Calculated properties

Crystal & Case & Functional & Remark & Result \\
\hline
V_Ga + H near the Al$_{2}$O$_{3}$/GaN(0001) interface & 3.4 Å into the GaN from interface 1, the Ga face, (0001), of GaN against Al2O3 & HSE & one site in one model; the defect moves or rebonds away from this site & net spin moment (charge state +5) 1 μB; length of the H atom's shortest bond, to N (charge state +5) 1.014 Å; intrinsic atomic orbital (IAO) charge of the H atom (charge state +5) 0.28 e; largest Hirshfeld spin of one atom, on N (charge state +5) 0.33 μB \\
W on Ga's site with added H near the interface of amorphous Al2O3 on β-Ga2O3(-201) & 0.3 Å into the β-Ga2O3 from interface 1 & HSE & one site in one model; the passivant doesn't stay bonded at the defect & net spin moment (charge state +2) 2 μB; largest Hirshfeld spin of one atom, on W (charge state +2) 1.51 μB \\
C on O's site with added H near the interface of amorphous HfO2 on amorphous InGa3Zn2O8 & 1.9 Å into the amorphous InGa3Zn2O8 from interface 1 & HSE & one site in one model & net spin moment (charge state -1) 0.00 μB \\
Ga on In's site beside a vacancy of Se in free-standing monolayer InSe & - & HSE & such sites, shapes and spins missed their lab check & net spin moment (charge -2) 0.0 μB; distance from the Ga atom to its nearest neighbour, Se (charge -2) 2.51 Å; Bader charge of the Ga atom (charge -2) 0.40 e \\
P_Cl substitutional defect in freestanding single-layer β-ZrNCl & - & HSE & such sites, shapes and spins missed their lab check & net spin moment (charge 0) 0.0 μB; distance from the P atom to its nearest neighbour, N (charge 0) 1.95 Å; Bader charge of the P atom (charge 0) -0.39 e; net spin moment (charge -1) 1 μB; distance from the P atom to its nearest neighbour, Zr (charge -1) 2.67 Å; Bader charge of the P atom (charge -1) -0.96 e \\
substitutional In on the Si site near the a-SiO$_{2}$/a-InGaZnO$_{4}$ interface, model 2 & 3.0 Å into the amorphous SiO2 from interface 1, at a site bonded to 4 O & HSE & one site in one model & net spin moment (charge state 0) 1 μB; length of the In atom's shortest bond, to O (charge state 0) 1.964 Å; intrinsic atomic orbital (IAO) charge of the In atom (charge state 0) 1.39 e; largest Hirshfeld spin of one atom, on O (charge state 0) 0.65 μB \\
near-interface C_Si defect in SiO$_{2}$/4H-SiC(11-20) & 0.9 Å into the 4H-SiC from interface 1, at a site bonded to 3 C + 1 O & HSE & one site in one model & net spin moment (charge state -1) 1 μB; length of the C atom's shortest bond, to C (charge state -1) 1.541 Å; intrinsic atomic orbital (IAO) charge of the C atom (charge state -1) 0.00 e; largest Hirshfeld spin of one atom, on C (charge state -1) 0.47 μB \\
one F atom on free-standing graphene with a six-atom hole (one ring) whose 6 rim atoms each carry one F & at the transition state for passing through & RPBE-D3(0) on r²SCAN+rVV10 geometries & changing places with one of the sheet's atoms may be far easier; changing places with one of the sheet's atoms is probably far easier; the spin state depends on the k-mesh & net spin moment 0.91 μB \\
N dangling bond (backed by two Si) with Se in place of the N near the interface of Si$_{3}$N$_{4}$ on the polar faces of Al$_{0.25}$Ga$_{0.75}$N & 1.8 Å into the amorphous Si3N4 from interface 2, the N face, (000-1), of Al0.25Ga0.75N against Si3N4 & HSE & one site in one model & net spin moment (charge state 0) 0.00 μB; length of the Se atom's shortest bond, to Si (charge state 0) 2.243 Å; intrinsic atomic orbital (IAO) charge of the Se atom (charge state 0) -0.29 e \\
a Si vacancy near the interface of SiO2 on Si0.5Ge0.5(001) strained to Si & 7.9 Å into the Si0.5Ge0.5 from interface 1, at a site bonded to 2 Ge + 2 Si & HSE & one site in one model & net spin moment (charge state -1) 1 μB; shortest distance across the vacancy, Si-Ge (charge state -1) 2.83 Å; largest Hirshfeld spin of one atom, on Si (charge state -1) 0.23 μB \\
V_O with added F near the a-Al$_{2}$O$_{3}$/a-SiO$_{2}$ interface & 1.7 Å into the amorphous SiO2 from interface 1 & HSE & one site in one model & net spin moment (charge state +1) 0.00 μB; length of the F atom's shortest bond, to Si (charge state +1) 1.568 Å; intrinsic atomic orbital (IAO) charge of the F atom (charge state +1) -0.52 e \\
Ga-site vacancy close to the HfO$_{2}$/GaAs(110) interface & 5.0 Å into the GaAs from interface 2, the lower (110) face of GaAs against HfO2, at a site bonded to 4 As & HSE & one site in one model & net spin moment (charge state -2) 1 μB; shortest distance across the vacancy, As-As (charge state -2) 3.43 Å; largest Hirshfeld spin of one atom, on As (charge state -2) 0.51 μB \\
N vacancy with added H near the interface of h-BN on monolayer WSe$_{2}$ & 1.9 Å into the h-BN from interface 1 & HSE06+D3(BJ) & one site in one model; its depth differs with its charge & net spin moment (charge state +1) 1 μB; length of the H atom's shortest bond, to B (charge state +1) 1.223 Å; intrinsic atomic orbital (IAO) charge of the H atom (charge state +1) 0.03 e; largest Hirshfeld spin of one atom, on B (charge state +1) 0.27 μB \\
near-interfacial O_i defect in a SiO$_{2}$/Si$_{3}$N$_{4}$ stack & 5.8 Å into the amorphous SiO2 from interface 1, bonded to 1 O + 1 Si at charge 0, bonded to 2 Si at charge -2 & HSE & one site in one model; the defect moves or rebonds away from this site; its depth differs with its charge & net spin moment (charge state -2) 0.00 μB; length of the O atom's shortest bond, to Si (charge state -2) 1.581 Å; intrinsic atomic orbital (IAO) charge of the O atom (charge state -2) -0.92 e \\
Ga interstitial near the amorphous Al$_{2}$O$_{3}$/amorphous InGa$_{3}$Zn$_{2}$O$_{8}$ interface & 6.8 Å into the amorphous InGa3Zn2O8 from interface 1, bonded to 4 O at charge +3, bonded to 1 In + 3 O at charge +1 & HSE & one site in one model & net spin moment (charge state +3) 0.00 μB; length of the Ga atom's shortest bond, to O (charge state +3) 1.816 Å; intrinsic atomic orbital (IAO) charge of the Ga atom (charge state +3) 1.06 e \\
O vacancy with 2 H atoms added near the interface between amorphous SiO$_{2}$ and β-Ga$_{2}$O$_{3}$(-201) & 1.0 Å into the β-Ga2O3 from interface 1 & HSE & one site in one model & net spin moment (charge state 0) 0.00 μB \\
H-decorated S_Si near the (001) Si–Si$_{3}$N$_{4}$ interface & 3.3 Å into the Si from interface 1 & HSE & one site in one model & net spin moment (charge state +1) 0.00 μB \\
Ga dangling bond (backed by three N) with added SH near the interface of Al2O3 on Al0.25Ga0.75N(0001) & 0.8 Å into the Al0.25Ga0.75N from interface 1, the Ga face, (0001), of Al0.25Ga0.75N against Al2O3 & HSE & one site in one model; its depth differs with its charge & net spin moment (charge state 0) 0.00 μB \\
H-decorated N_Si near the (001) Si–HfO$_{2}$ interface & 1.8 Å into the Si from interface 1, the upper (001) face of Si against HfO2 & HSE & one site in one model; its depth differs with its charge & net spin moment (charge state 0) 0.00 μB \\
V_O with added N near the a-Al$_{2}$O$_{3}$/a-InGaZnO$_{4}$ interface & 6.6 Å into the amorphous InGaZnO4 from interface 2 & HSE & one site in one model; the defect moves or rebonds away from this site & net spin moment (charge state +3) 2 μB; length of the N atom's shortest bond, to O (charge state +3) 1.218 Å; intrinsic atomic orbital (IAO) charge of the N atom (charge state +3) -0.29 e; largest Hirshfeld spin of one atom, on N (charge state +3) 0.85 μB \\
one He atom on free-standing monolayer 1H-MoS2 with a vacancy of one Mo and all its six S neighbours & in its physisorption well & r²SCAN+rVV10 & - & net spin moment 6 μB \\
one Si atom on free-standing graphene with a four-atom hole (one C and its three neighbours) & at the transition state for passing through & RPBE-D3(0) on r²SCAN+rVV10 geometries & bonds of the sheet break open; the spin state depends on the k-mesh & net spin moment 1 μB \\
O vacancy with 2 added H atoms near the amorphous HfO$_{2}$/amorphous SiO$_{2}$ interface & 1.5 Å into the amorphous SiO2 from interface 1 & HSE & one site in one model; the passivant doesn't stay bonded at the defect; its depth differs with its charge & net spin moment (charge state +4) 0.00 μB \\
an N dangling bond (backed by three Ga) with S in place of the N near the interface of SiO2 on the polar faces of Al0.25Ga0.75N & 1.1 Å into the Al0.25Ga0.75N from interface 2, the N face, (000-1), of Al0.25Ga0.75N against SiO2 & HSE & one site in one model; the defect moves or rebonds away from this site & net spin moment (charge state +2) 0.00 μB; length of the S atom's shortest bond, to O (charge state +2) 1.596 Å; intrinsic atomic orbital (IAO) charge of the S atom (charge state +2) 0.51 e \\
Si dangling bond (backed by three Si) with added H near the interface of HfO2/SiO2 on Si(001) & 0.7 Å into the Si from interface 4, the lower (001) face of Si against SiO2 & HSE & one site in one model & net spin moment (charge state 0) 0.00 μB \\
a Ga dangling bond (backed by three N) with Ge in place of the Ga near the interface of Si3N4 on the polar faces of GaN & 0.6 Å into the GaN from interface 1, the Ga face, (0001), of GaN against Si3N4 & HSE & one site in one model & net spin moment (charge state 0) 0.00 μB; length of the Ge atom's shortest bond, to N (charge state 0) 2.012 Å; intrinsic atomic orbital (IAO) charge of the Ge atom (charge state 0) 0.59 e \\
O-on-As defect near the interface of Al$_{2}$O$_{3}$ on an As-terminated In$_{0.5}$Ga$_{0.5}$As(001) substrate & 7.3 Å into the In0.5Ga0.5As from interface 1, the upper As-terminated (001) face of In0.5Ga0.5As against Al2O3, at a site bonded to 2 Ga + 2 In & HSE & one site in one model & net spin moment (charge state 0) 1 μB; length of the O atom's shortest bond, to Ga (charge state 0) 1.924 Å; intrinsic atomic orbital (IAO) charge of the O atom (charge state 0) -0.77 e; largest Hirshfeld spin of one atom, on Ga (charge state 0) 0.32 μB \\
single interstitial Sn atom in a-Si$_{2}$N$_{2}$O & charge 0, mean over cells' lowest sites & r²SCAN & a learned potential made the glass; the guest binds to a flaw of the glass in some cells & net spin moment 0.0 μB \\
free-standing graphene with a 16-atom hole (four rings, fused as in pyrene) whose 10 rim atoms each carry one F & in a periodic sheet of 122 atoms & rev-vdW-DF2 on r²SCAN+rVV10 geometries & the spin state depends on the k-mesh & net spin moment 0.00 μB \\
interstitial Ti atom in Si-rich hydrogenated amorphous silicon nitride (a-SiN:H) containing 13 at.% H & charge 0, mean over cells & r²SCAN & the glass is a bond-switching model; an electronic state is unsure & net spin moment (at the transition state of migration) 1 μB; distance from Ti to its nearest atom (at the transition state of migration) 1.92 Å; strain energy of the glass (at the transition state of migration) 8.73 eV \\
an In vacancy near the interface of HfO2 on In-terminated InAs(001) & 1.0 Å into the InAs from interface 2, the lower cation-terminated (001) face of InAs against HfO2, at a site bonded to 2 As + 2 O & HSE & one site in one model; the defect moves or rebonds away from this site & net spin moment (charge state 0) 1 μB; shortest distance across the vacancy, O-As (charge state 0) 1.77 Å; largest Hirshfeld spin of one atom, on In (charge state 0) 0.28 μB \\
O vacancy with 2 La in place of 2 Hf beside it near the interface of amorphous HfO2 on monolayer MoS2 & 1.1 Å into the amorphous HfO2 from interface 1 & HSE06+D3(BJ) & one site in one model & net spin moment (charge state 0) 0.00 μB \\